DFT results

Formula  Space group  System  Method  Result
CsPdPtSe$_3$  C2/m  gap: own, wavelength: 589, thickness: 500  r2SCAN+rVV10 with independent particles and r2SCAN+rVV10's gap, at long wavelengths  static refractive index in the independent-particle approximation 3.45; Δn(ω→0) in the IPA 1.008
1T-NiTe$_2$  -  -  r2SCAN meta-GGA  phonon contribution to the resistivity at T = 300 K along the best-conducting axis 25.40 μΩ·cm; resistivity anisotropy ρ$_{max}$/ρ$_{min}$ 1.08; ρ$_{ph}$(77 K) from Ziman's formula with r2SCAN 5.22 μΩ·cm; phonon-limited temperature coefficient of resistivity α (r2SCAN, 300 K) 0.347 % per K; r2SCAN Drude scattering time τ at 300 K 8.6 fs; r2SCAN plasma frequency 4.68 eV